{"formula": "tetragonal BaTiNiAs₂", "sg": "#119", "case": "Ni_Ti⁰ center, calculated in a cell of 25 atoms", "xc": "r²SCAN", "remark": "doubtful: the moment doesn't fit the electron count, so bands are partly filled on this k-mesh", "net spin moment of the cell [μB]": 3.375, "largest spin moment on one atom [μB]": 0.678}
{"formula": "monoclinic Rb₂LaBiSe₄", "sg": "#10", "case": "V_Rb⁰ center (site 2 of 2), calculated in a cell of 32 atoms", "xc": "r2SCAN+D3(BJ)", "theoretical widest gap near the Fermi level [eV]": 2.061, "theoretical gap between filled and empty levels [eV]": 0.000}